DFT results

At the transition-state theory on optB88-vdW//r2SCAN+rVV10 level, thiophene adsorbed on bare W(110) (1.13 nm² cell, gas at 10 Pa) (remark: not checked against measurements) shows a log10 of the equilibrium fractional coverage by the intact molecule, ignoring reactions (250 °C) of 0.0.
At the transition-state theory on r2SCAN+rVV10 level, (cyclopentadienyl)tris(dimethylamido)hafnium adsorbed on a full inhibitor layer of butylphosphonic acid (bound by BuPO3H2 + OH* → PC4H10O3* + H2O; 3.4 per nm²), less one molecule per cell, on a-SiO2 with an OH site density of 4.1 sites/nm² (supercell area 1.45 nm², p_gas = 10 Pa) (remark: not checked against measurements; one patch of a glass that a learned potential made; the slab has a lower form; with estimated vibrations) shows a log10 of the equilibrium fractional coverage by the intact molecule, ignoring reactions (250 °C) of -6.2.
At the transition-state theory on optB88-vdW//r2SCAN+rVV10 level, (cyclopentadienyl)tris(dimethylamido)hafnium adsorbed on a full inhibitor layer of benzenethiol (bound by PhSH + NH2* → C6H5S* + NH3; 3.4 per nm²), less one molecule per cell, on a-Si3N4 with 4.3 NH2/nm² and 4.3 NH/nm² (supercell area 1.16 nm², p_gas = 10 Pa) (remark: not checked against measurements; one patch of a glass that a learned potential made; the slab has a lower form; with estimated vibrations) shows a log10 of the equilibrium fractional coverage by the intact molecule, ignoring reactions (250 °C) of -5.2.
According to transition-state theory on r2SCAN+rVV10, (1,3-cyclohexadiene)(p-cymene)ruthenium adsorbed on a-Al2O3 with an OH site density of 7.2 sites/nm² (supercell area 1.11 nm², p_gas = 10 Pa) (remark: not checked against measurements; includes a surface proton's move; one patch of a glass that a learned potential made; the slab has a lower form) has a log10 of the equilibrium fractional coverage by the intact molecule, ignoring reactions (250 °C) of -3.2.
According to transition-state theory on r2SCAN+rVV10, tetrakis(dimethylamido)hafnium adsorbed on a full inhibitor layer of acetic acid (bound by AcOH → C2H3O2* + ½ H2; 5.6 per nm²) on bare TiN(100) slab (supercell area 1.78 nm², p_gas = 10 Pa) (remark: not checked against measurements; its electronic state is in doubt; with estimated vibrations) has a log10 of the equilibrium fractional coverage by the intact molecule, ignoring reactions (250 °C) of -10.6.
At the transition-state theory on r2SCAN+rVV10 level, tetrakis(dimethylamido)hafnium adsorbed on a full inhibitor layer of trichloro(propyl)silane (bound by Si(nPr)Cl3 → SiC3H7Cl* + 2 Cl*; 1.3 per nm²), less one molecule per cell, on bare Ru(0001) surface (supercell area 1.57 nm², p_gas = 10 Pa) (remark: not checked against measurements; the inhibitors move aside, over an unknown barrier; with estimated vibrations) shows a log10 of the equilibrium fractional coverage by the intact molecule, ignoring reactions (250 °C) of 0.0.
According to transition-state theory on r2SCAN+rVV10, iodoethane adsorbed on bare Cu(111) surface (supercell area 0.88 nm², p_gas = 10 Pa) has a log10 of the equilibrium fractional coverage by the intact molecule, ignoring reactions (250 °C) of -4.2.
According to transition-state theory on rev-vdW-DF2//r2SCAN+rVV10, tetrakis(dimethylamido)hafnium adsorbed on a full inhibitor layer of ethanethiol (bound by EtSH + OH* → C2H5S* + H2O; 3.3 per nm²), less one molecule per cell, on a-HfO2 with an OH site density of 6.7 sites/nm² (supercell area 1.19 nm², p_gas = 10 Pa) (remark: not checked against measurements; one patch of a glass that a learned potential made; with estimated vibrations) has a log10 of the equilibrium fractional coverage by the intact molecule, ignoring reactions (250 °C) of -5.9.